Computed values

1. Ruddlesden-Popper ZrBa2S4, +1% biaxial strain in the (001) plane, other dimensions held: DFT-PBEsol energy relative to the unstrained cell 2.394 meV/atom, mean in-plane stress, positive in tension 1.439 GPa
2. monoclinic CsH2SbO4 [P21], -0.75% biaxial strain in the (001) plane: DFT-PBE (remark: doubtful) hole mass (harmonic mean over directions) 8.957 m_e